First-principles data

At the HSE06+D3(BJ) level, C₁₀H₁₂As₂O₈S₂ in P1̄, triclinic (remark: doubtful: the cell isn't fully relaxed) shows a calculated electronic band gap of 1.89 eV. According to rev-vdW-DF2, Ti₂Sn₃S₆Se₄ in P3m1, trigonal (remark: doubtful: the gap is so narrow that the bands may be crossed or inverted) has a calculated electronic band gap of 0.10 eV.